low-density amorphous InGaZnO4 (5.53 g/cm³), In atom (bonded to 5 O; 3.77 Å from the defect) at an O vacancy (charge +2; the missing O was bonded to 2 In, 1 Ga and 1 Zn; nearest metals Zn at 2.2 Å, In at 2.5 Å, In at 2.6 Å, Ga at 3.0 Å and Ga at 3.3 Å) | LAK on r2SCAN geometries (remark: such values missed their lab check, which had only other elements; a learned potential made the glass; includes a lasting rearrangement of the glass) | nuclear quadrupole interaction constant C_Q(¹¹⁵In): 314 MHz